Simulation summary

1. m-ZrO2, zirconium-site scandium neighboring zirconium-site germanium, charge -1, atom: Ge with 6 O at 1.86 to 2.23 Å, part of the defect: DFT (r2SCAN) ground-state Bader charge of Ge 2.47 e
2. amorphous In-Ga-Zn oxide (In:Ga:Zn = 3:2:1), In atom (bonded to 5 O; to 6 O without the defect; 2.83 Å from the defect) at interstitial H (charge -1; as a hydroxyl; nearest metals In at 2.5 Å, In at 2.6 Å, Ga at 2.6 Å, In at 2.6 Å and In at 2.8 Å): HSE06 on r²SCAN geometries (remark: such values missed their lab check, which had only other elements; a learned potential made the glass; it may ionize in a larger cell; metals trap two of the electrons, and in HSE06 such forms are almost never as stable as charge +1) QCC C_Q for In-115 -130 MHz
3. cubic diamond (C), hydrogen at an interstitial site neighboring a substitutional sulfur dopant, charge +1, C3v symmetry, local vibrational mode: the 2nd highest of 2, a bend or wag of H across its bond to S, 2-fold degenerate: DFT (r2SCAN) fraction of the mode's kinetic energy localized on the defect's H atom 0.95
4. antipolar orthorhombic Pbca HfO2 with a magnesium cation fraction of 3.12% and a compensating oxygen-vacancy concentration of 1.56% of O sites, epitaxially strained to the (001) plane of the polar phase at +2% biaxial strain, in its own lowest-energy orientation, single Hf31MgO63 SQS: r²SCAN+rVV10 (remark: not checked against measurements) relative energy with respect to the ferroelectric Pca2_1 film -27.1 meV per formula unit
5. β-Si3N4(0001) with 6.0 NH2 and 6.0 NH per nm², Cl atom (in Cl2OV; bonded to V; one of 2 alike) of the adsorbed product of the step N-H* + VOCl3 → N-VOCl2* + HCl, coverage 0.67 per nm²: r²SCAN ΔSCF on r²SCAN+rVV10 geometries (remark: its lab check passed, but had no case like this; the product may have lower forms; less sure, as electrons probably drifted into a level that the hole pulls down) Cl 2p3/2 core-level binding energy (CLBE, from the surface's pre-adsorption vacuum level, aligned to one measured peak) 203.27 eV
6. gaseous MgCp(NCO), name: (cyclopentadienyl)(isocyanato)magnesium: binary-encounter-Bethe (BEB) theory on Hartree-Fock orbitals with an ωB97M-V threshold (remark: this method missed its lab check) total electron ionization (EI) cross-section maximum 16.5 Å²
7. 2H-AlN, hydrogen at an interstitial site neighboring aluminum-site yttrium, net charge -1 e: DFT (r2SCAN) (remark: such values missed their lab check) initial-state ΔE_B(N 1s) w.r.t. perfect crystal (avg. of 2 atoms at r = 2.1 Å from defect center, lower-valued of 2 site types at this r) -1.23 eV, N 1s BE(defective) − BE(pristine), initial state only, single atom, higher-valued of 2 kinds of site at 2.1 Å from the defect centre -0.86 eV, initial-state ΔE_B(N 1s), defective minus perfect crystal, for a single atom 2.9 Å from the defect centre (lower signed value of 2 site types there) -0.92 eV, initial-state ΔE_B(N 1s) w.r.t. perfect crystal (avg. of 2 atoms at r = 2.9 Å from defect center, higher-valued of 2 site types at this r) -0.62 eV, N 1s initial-state CLS (binding-energy scale, perfect-crystal reference) of one atom at a distance of 3.2 Å from the defect centre -1.09 eV, N 1s initial-state CLS (binding-energy scale, perfect-crystal reference) of one atom at a distance of 3.4 Å from the defect centre 0.04 eV
8. zinc-blende SiGe (F-43m), interstitial Mn, an ordered alloy, charge 0, spin 3/2, about C3v symmetry, nucleus: Si with 4 Ge at 2.39 to 2.48 Å and 1 Mn at 2.45 Å, 2.45 Å from the atom with the most spin, mean of 3 alike: hybrid DFT (HSE06) (remark: the ground state is unsure) N↑ − N↓ in the atom's Voronoi cell -0.004 electrons, s-orbital spin population in the atom's PAW sphere -0.009 electrons, local p-channel spin population (PAW-sphere projection) 0.003 electrons, N_d↑ − N_d↓ in the atom's PAW sphere -0.003 electrons